DFT results

α-LiAlO2 (R-3m), gap: G0W0, wavelength: 150, thickness: 500 by r²SCAN with independent particles and G0W0's gap, at 150 nm -> refractive index n at 150 nm (below the direct band gap) 1.80, birefringence Δn at 150 nm for a photon energy below the direct gap 0.026